Simulation summary

Ag3KBr6 (Cmmm, #65) | r2SCAN+rVV10 | colour CIELAB (L*) 44 | colour CIELAB (a*) 7 | colour CIELAB (b*) 18 | colour CIELAB (C*) 20
Al2IrSr2 (R-3m, #166) | r2SCAN | colour CIELAB (L*) 76 | colour CIELAB (a*) 1 | colour CIELAB (b*) 13 | colour CIELAB (C*) 14
CePd2Ge2 (I4/mmm) | r2SCAN | colour CIELAB (L*) 75 | colour CIELAB (a*) 4 | colour CIELAB (b*) 16 | colour CIELAB (C*) 16
Ti2Ta3Ge3 (P63/mcm) | r2SCAN | colour CIELAB (L*) 78 | colour CIELAB (a*) -5 | colour CIELAB (b*) 5 | colour CIELAB (C*) 7
Sn2IrRhSr (P4/nmm, #129) | r2SCAN | colour CIELAB (L*) 79 | colour CIELAB (a*) 1 | colour CIELAB (b*) 6 | colour CIELAB (C*) 6
Sc6PtSb2 (P-62m) | r2SCAN | colour CIELAB (L*) 69 | colour CIELAB (a*) 5 | colour CIELAB (b*) 3 | colour CIELAB (C*) 6
BaIrGa (P4/nmm) | r2SCAN+rVV10 | colour CIELAB (L*) 72 | colour CIELAB (a*) 6 | colour CIELAB (b*) -1 | colour CIELAB (C*) 6
AgCaAs (P-62m, #189) | r2SCAN | colour CIELAB (L*) 69 | colour CIELAB (a*) -1 | colour CIELAB (b*) -8 | colour CIELAB (C*) 8